Computed values

crystal	system	theory	remark	attacked-Al Bader charge [e]	AIM charge on the departing oxygen atom [e]	QTAIM charge of the molecule's attacking H atom [e]	Bader charge on the transferred H atom [e]
Al2SiO5 (amorphous)	reaction Al-O + H2 → Al-H + H-O of one molecule with one Al-O bond, at one 1.7 Å bond picked for a low transition state and for a low product, with the attacked Al bonded to 4 O, and the leaving O to 2 Al at an angle of 126° to the bond, with the molecule beside it, before it reacts	r2SCAN+rVV10	a learned potential made the glass	2.48	-1.61	-0.01	0.00
amorphous Al3O3N	reaction Al-O + H2 → Al-H + H-O of one molecule with one Al-O bond, at one 1.74 Å bond picked for a low transition state, with the attacked Al bonded to 3 O and 1 N, and the leaving O to 3 Al at angles of 117° and 126° to the bond, at the transition state	r2SCAN+rVV10	a learned potential made the glass; the attacked bond doesn't fully break	2.47	-1.53	-0.60	0.46